{"formula": "Si", "case": "vanadium interstitial defect complexed with substitutional Au, charge +2, spin 1, about C2v symmetry, nucleus: Si with 4 Si at 2.35 to 2.41 Å and 1 V at 2.75 Å, 2.75 Å from the atom with the most spin", "xc": "PBEsol on HSE06 geometries", "local spin population from Voronoi analysis [electrons]": 0.075}
{"formula": "indium zinc oxide (amorphous, 1 In per 3 Zn)", "case": "O atom (neighbours Zn at 1.91 Å (which has 4 O), Zn at 1.94 Å (3 O), Zn at 2.00 Å (3 O), In at 2.16 Å (5 O); 2.59 Å from the defect) at an O vacancy holding one H (charge +1; as H on metal; the missing O was bonded to 1 In and 3 Zn; nearest metals Zn at 2.0 Å, Zn at 2.1 Å, In at 2.4 Å, Zn at 2.8 Å and Zn at 3.4 Å)", "xc": "r2SCAN", "remark": "not checked against measurements; a learned potential made the glass; without the cell's charged background, about 0.2 eV higher per unit of positive charge; with the core hole its sign may differ", "initial-state contribution to the O 1s binding energy shift from the average over O atoms in the defect-free film [eV]": 0.25, "initial-state O 1s core-level shift (CLS) from the same atom's binding energy in the pristine structure [eV]": 0.39}